Computed values

[Boltzmann equation in the hybrid HSE06, with Ga's mass set to 280] GaGeO3 (space group P-31m), temperature: 300, mass of: Ga, mass: 280.0: mean lattice thermal conductivity at 300 K by the Boltzmann equation in HSE06, with one element's mass changed = 20.23 W/(m K), lattice thermal conductivity in its best direction at 300 K by the Boltzmann equation in HSE06, with one element's mass changed = 22.31 W/(m K), lattice thermal conductivity in its worst direction at 300 K by the Boltzmann equation in HSE06, with one element's mass changed = 16.05 W/(m K), ratio of the best direction's lattice thermal conductivity to the worst's at 300 K by the Boltzmann equation in HSE06, with one element's mass changed = 1.39, mean lattice thermal conductivity with one isotope of each element at 300 K by the Boltzmann equation in HSE06, with one element's mass changed = 20.74 W/(m K), mean width of the phonons, as a share of their frequency, at 300 K by the Boltzmann equation in HSE06, with one element's mass changed = 1.11 %
[Boltzmann equation in the hybrid HSE06, with Cd's mass set to 24.3] CdSiN2 (space group Pna21), temperature: 300, mass of: Cd, mass: 24.3: mean lattice thermal conductivity at 300 K by the Boltzmann equation in HSE06, with one element's mass changed = 42.17 W/(m K), lattice thermal conductivity in its best direction at 300 K by the Boltzmann equation in HSE06, with one element's mass changed = 44.50 W/(m K), lattice thermal conductivity in its worst direction at 300 K by the Boltzmann equation in HSE06, with one element's mass changed = 37.58 W/(m K), ratio of the best direction's lattice thermal conductivity to the worst's at 300 K by the Boltzmann equation in HSE06, with one element's mass changed = 1.18, mean lattice thermal conductivity with one isotope of each element at 300 K by the Boltzmann equation in HSE06, with one element's mass changed = 42.72 W/(m K), mean width of the phonons, as a share of their frequency, at 300 K by the Boltzmann equation in HSE06, with one element's mass changed = 0.58 %
[r2SCAN] Bi24Ta2O41 (space group P222): largest coupling of a longitudinal thickness vibration = 0.6 %, largest longitudinal piezoelectric strain coefficient = 11.2 pC/N, largest longitudinal piezoelectric stress coefficient = 0.49 C/m², largest transverse coefficient e31,f of a clamped film = 1.44 C/m², largest longitudinal piezoelectric voltage coefficient = 23.1 mV m/N, largest harvesting figure e31,f²/ε = 3.2 GPa
[Boltzmann equation in r2SCAN+U] NiVO4 (space group C2/m) (remark: without scattering by electrons or spins): ratio of the best direction's lattice thermal conductivity to the worst's at 300 K by the Boltzmann equation in r2SCAN+U = 2.18, lattice thermal conductivity in its worst direction at 300 K by the Boltzmann equation in r2SCAN+U = 6.03 W/(m K), mean lattice thermal conductivity in r2SCAN+U at 300 K = 10.33 W/(m K)
[r2SCAN] MnPd4 (space group Cmmm): largest atomic moment = 4.17 μB, magnetisation = 0.83 T, size of the spin polarisation at Fermi level = 35 %, lead of parallel spins over the best other order = 13 meV per magnetic atom
[r2SCAN] MnPd12Bi3 (space group P4/mmm): bulk modulus = 146 GPa
[HSE06] Sr2BeSi2O7 (space group P-42_1m): calculated least direct gap = 7.00 eV, calculated band gap with spin-orbit coupling = 6.80 eV
[r2SCAN] La3ZnSi3 (space group Imm2): width of the hyperbolic range of photon energy = 0.00 eV, chroma C* = 5, lightness L* = 73.4, redness a* = 3, yellowness b* = 4, least plasma energy over polarisations = 0.64 eV